formula  symmetry  case  method  remark  result
an N dangling bond (backed by two Si) with added H near the interface of SiO2 on Si3N4 (model 2)  -  2.9 Å into the amorphous Si3N4 from interface 2  hybrid DFT (HSE06)  one site in one model  net spin moment (charge state 0) 0.00 μB
(CH3)3CNH2* → CH3C(CH2)(CH3)NH2* + H* on Ir(111) precovered with 1.9 hfac nm⁻²  -  1.61 nm² cell, hfac: hexafluoroacetylacetonate  r2SCAN+rVV10//rev-vdW-DF2  the same calculation in rev-vdW-DF2 missed its lab check on clean surfaces' barriers; the clean surface's cell may differ in width  energy of the transition state less that on the clean surface, both relative to the gas -0.56 eV
wurtzite aluminium nitride  -  defect pair of a Ge-for-Al substitution and the Al vacancy (GeAl–VAl), charge +1, spin 3/2, about Cs symmetry, nucleus: Al with 4 N at 1.87 to 1.89 Å, 1.88 Å from the atom with the most spin, mean of 2 alike  r2SCAN on HSE06 geometries  the isotropic part lacks core polarization  isotropic ²⁷Al hyperfine coupling a -9.60 MHz; axial ²⁷Al hyperfine coupling b (A∥ = a + 2b) 0.30 MHz
a-InGaZnO (In:Ga:Zn = 1:1:2)  -  O atom (bonded to 1 Ga and 2 Zn; 3.37 Å from the defect) at interstitial H (charge -1; as H on metal; nearest metals Zn at 1.6 Å, Zn at 1.9 Å, Ga at 2.5 Å, Zn at 2.6 Å and Ga at 3.0 Å)  DFT (r2SCAN)  not checked against measurements; a learned potential made the glass; usually not the lowest form at this charge; without the cell's charged background, about 0.2 eV higher per unit of positive charge; with the core hole its sign may differ  initial-state O 1s binding-energy shift (relative to its element's mean in the defect-free film) 0.12 eV; initial-state O 1s binding-energy shift (relative to the same atom without the defect) 0.05 eV
solid Ti(C15H27N2)(C7H7) (C15H27N2 has SMILES CC(C)(C)c1nc(C(C)(C)C)c(C(C)(C)C)[n-]1, C7H7 has SMILES C1=CC=C[CH-]C=C1)  -  molecular crystal, sp. gr. P21/c, Z(primitive) = 4, assumed isotypic with the Zr analogue  rev-vdW-DF2  -  density 1.234 g/cm³; lattice constant along the unique axis 25.082 Å
rutile germanium oxide  -  Mo-for-Ge substitution (MoGe), spin magnetic moments of 0 and 1 μB in charge states +2 and +1, respectively  DD-r2SCAN  such values missed their lab check  emission width at 0 K (electron capture at charge +2) 0.59 eV
the reaction Rh(MeCp)(chd)* + O* → Rh(cyclo[CH2CHCHCHCHCH])(MeCp)* + OH* on Rh(211) precovered with 7.9 O per nm²  -  1.78 nm² cell, chd: 1,3-cyclohexadiene  harmonic transition-state theory on RPBE//rev-vdW-DF2  the layer rearranges into a higher form than its reference, and a lower one may exist; an adsorbate's ring lies on the surface, and has nearly left its metal; may be too fast, as any rise to the separated fragments isn't counted  log10 of the forward rate constant in s⁻¹ (200 °C, per site at unit coverages) 0.7; log10 of the forward rate constant in s⁻¹ (300 °C, per site at unit coverages) 2.7; log10 of the forward rate constant in s⁻¹ (400 °C, per site at unit coverages) 4.1
α-quartz SiO2  P3221  Al on Si's site next to interstitial Na, charge -1, spin 1/2, about C1 symmetry, nucleus: Si with 4 O at 1.65 to 1.78 Å, with the most spin  DD-PBE0 on HSE06 geometries  this charge is never the stable one; the isotropic part lacks core polarization  isotropic ²⁹Si hyperfine coupling a -1083 MHz; axial ²⁹Si hyperfine coupling b (A∥ = a + 2b) -44.3 MHz
a-InGaZnO (In:Ga:Zn = 3:1:1)  -  O atom (neighbours Ga at 1.98 Å (which has 4 O), In at 2.05 Å (4 O), In at 2.06 Å (5 O), Zn at 2.11 Å (4 O); 1.87 Å from the defect) at an O vacancy (charge +2; the missing O was bonded to 3 In and 1 Zn; nearest metals Zn at 2.1 Å, In at 2.3 Å, In at 2.4 Å, In at 2.6 Å and Ga at 3.8 Å)  r2SCAN with a full core hole  such values missed their lab check; a learned potential made the glass  shift of the onset of the O K-edge absorption (relative to the same atom without the defect) 0.39 eV; shift of the centroid of the O K-edge absorption (relative to the same atom without the defect) -0.14 eV
Mo(PF3)6* dissociation into Mo(PF3)5* and PF3* on I-precovered Mo(110) (3.4 I/nm²)  -  supercell area of 1.75 nm²  harmonic transition-state theory on r2SCAN+rVV10//rev-vdW-DF2  the same calculation in rev-vdW-DF2 missed its lab check on clean surfaces' barriers; the barrier may be too high, as the path starts above the reactants' lowest state; only an estimate, as no saddle converged  log10 of the reaction probability per collision from the gas (300 °C, if the layer doesn't block it) -13.5
a-In-Zn-O (cation ratio In:Zn = 1:5)  -  O atom (bonded to 2 In and 1 Zn at 1.86 to 2.17 Å), pristine, quenched model 6  LAK on r2SCAN geometries  such values missed their lab check; a learned potential made the glass  quadrupole coupling C_Q of ¹⁷O 4.60 MHz
a-InGaZnO4  -  O atom (bonded to 2 In and 1 Ga; 3.69 Å from the defect) at an O vacancy with one H 4.2 Å away (charge -1; as H on metal; the missing O was bonded to 2 In, 1 Ga and 1 Zn; the metals nearest to the vacant site are In at 1.6 Å, In at 2.0 Å, Zn at 2.2 Å, Ga at 3.3 Å and Ga at 3.4 Å)  HSE06 on r2SCAN geometries  such values missed their lab check; a learned potential made the glass; metals trap two of the electrons, and in HSE06 such forms are almost never as stable as charge +1; the sign means little, as η is near 1  quadrupole coupling C_Q of ¹⁷O -3.87 MHz
MgZnSe2  No. 115  Cr-for-Zn substitution (CrZn), chemically ordered alloy  r2SCAN+rVV10 with HSE06 band edges  less sure for a partly filled d or f shell; the host's gap may be too narrow; this method missed its lab check  transition level above valence band (+1/0) 1.08 eV; transition level below conduction band (+1/0) 1.86 eV; transition level above valence band (0/-1) 2.34 eV; transition level below conduction band (0/-1) 0.60 eV
Fe on Si(111) fully capped with CH3 (one per top Si atom), single-adatom limit  -  adsorption only, no surface reaction  rev-vdW-DF2  the same calculation in r2SCAN+rVV10 missed its lab check; may include a change of the surface itself; an atom lies within the surface  binding energy against the free atom (positive if bound) 3.34 eV
Al(CH3)2–Cl bond-breaking step Al(CH3)2Cl* → Al(CH3)2* + Cl* on Al-terminated RuAl(100) with 2.5 acac nm⁻² preadsorbed  -  1.61 nm² cell, acac: acetylacetonate  harmonic transition-state theory on optB88-vdW//rev-vdW-DF2  the same calculation in rev-vdW-DF2 missed its lab check on clean surfaces' barriers; the saddle has no imaginary mode on a rigid slab; may be too fast, as any rise to the separated fragments isn't counted  log10 of the forward rate constant in s⁻¹ (200 °C) -0.5; log10 of the forward rate constant in s⁻¹ (300 °C) 1.7; log10 of the forward rate constant in s⁻¹ (400 °C) 3.2
(0001)-oriented α-Al2O3 with its surface hydroxylated to 15.3 bridging OH per nm²  -  C atom (in a molecule with no bond to the surface; bonded to 2 H and 2 C; one of 2 alike) of intact adsorbed Ru(EtCp)2, at a coverage of 0.73/nm²  r2SCAN ΔSCF on r2SCAN+rVV10 geometries  its lab check passed, but had no case like this  core-level C 1s binding energy (from the vacuum level of the adsorbate-free surface, calibrated to one measured line) 289.69 eV
HfC  Fm-3m  in tension along [111], other stresses relaxed  DFT (r2SCAN)  -  distance between the Hf-C neighbours that the load stretches most (at 12.5% tensile strain) 2.395 Å; distance between the Hf-C neighbours that the load stretches most (at 15% tensile strain) 2.412 Å
hafnon (hafnium orthosilicate)  -  defect pair of a Si-on-Hf antisite defect and a Si-on-Hf antisite defect (SiHf–SiHf), +3 charge state, S = 3/2, symmetry close to C1  DD-PBE0 on HSE06 geometries  -  net spin on all the Hf atoms -0.03 electrons; net spin on all the O atoms 3.05 electrons; net spin on all the Si atoms -0.02 electrons
ZnF2(110) with one added ZnF2 unit  -  ligand transfer F* + SiCl2(CH3)2 → Cl* + SiFCl(CH3)2, which hands Cl to the added Zn atom (originally bonded to 5 F), 1.65 nm² cell  r2SCAN+rVV10  this method missed its lab check on barriers  activation barrier (from the adsorbed state) 0.17 eV; transition-state energy (relative to the separated reactants) -0.88 eV; reverse barrier (from the adsorbed products) 0.90 eV
hafnium zirconate  No. 7  defect pair of a Sc-for-Hf substitution and a Sr-for-Hf substitution (ScHf–SrHf), polar orthorhombic phase, Hf and Zr in alternate (001) planes, charge 0, spin 1/2, about C1 symmetry, nucleus: O with 1 O at 2.08 Å, 2 Zr at 2.19 to 2.32 Å and 2 Hf at 2.20 to 2.25 Å, 2.08 Å from the atom with the most spin  hybrid DFT (HSE06)  a lower, rearranged state exists  principal ¹⁷O hyperfine value (smallest in size) -16.6 MHz; principal ¹⁷O hyperfine value (middle in size) -17.0 MHz; principal ¹⁷O hyperfine value (largest in size) -188 MHz; core-polarization part of the isotropic ¹⁷O hyperfine coupling 48.7 MHz
Σ59 (553)[1-10] symmetric tilt grain boundary in fcc Cu  -  tension ⊥ GB, T = 0 K, fixed lateral cell, 50-site bicrystal, min. width 2.5 Å, GB–GB distance 12 Å, E_cut 450 eV, ε vs. clean bicrystal length, tension > 0  RPBE  -  normal stress (at 0% strain) -0.1 GPa; normal stress (at 3% strain) 4.3 GPa; normal stress (at 6% strain) 7.2 GPa; normal stress (at 9% strain) 9.5 GPa; normal stress (at 9.75% strain) 9.3 GPa
aqueous [Rh(C2H3N3)(H2O)5]³⁺  -  octahedral, singlet, ligand bound by 1 ring N, protonated at ring N; ligand, in any protonation state: 1,2,4-triazole  ωB97M-V/SMD//B3LYP-D4 with no outer waters  -  HOMO energy -10.959 eV; LUMO energy (may be a diffuse state) -0.722 eV; continuum solvation energy -1790.8 kJ/mol; dipole moment (about the center of mass) 4.41 D
dititanium nitride  No. 136  one Cl atom captured by the N monovacancy, Cl at a site neighboring 6 Ti  r2SCAN+rVV10 on rescaled r2SCAN geometries  not checked against measurements; the lowest interstitial has a host atom off its site, which may take a high barrier to reach; in the undisturbed crystal it would dissolve less, bind to vacancies more strongly and perhaps move faster  binding energy of interstitial Cl to the vacancy (positive if they attract, without zero-point energy) 1.92 eV; binding energy of interstitial Cl to the vacancy (positive if they attract, with zero-point energy from r2SCAN) 1.92 eV
clean Ta(110)  -  C atom (in C4H12NSi; bonded to 3 H and Si) of reacted SiMe2(NMe2)2 (split into C4H12NSi (on Ta), C2H5N (on Ta) and H (on Ta)), at a coverage of 0.81/nm²  PBEsol ΔSCF on r2SCAN+rVV10 geometries  not checked against measurements; other products may be lower  core-level C 1s binding-energy shift (relative to C bonded to 3 H and Si in gaseous SiMe2(NMe2)2, after adding the adsorbate-free surface's work function) -0.54 eV